First-principles data

[rev-vdW-DF2] the reaction Rh(cyclo[CCHCHCHCH])* → Rh* + cyclo[CCHCHCHCH]* on Rh(100) (remark: this method missed its lab check; an adsorbate's ring lies on the surface, and has nearly left its metal; the saddle has no imaginary mode on a rigid slab): activation energy from the adsorbed reactant = 0.56 eV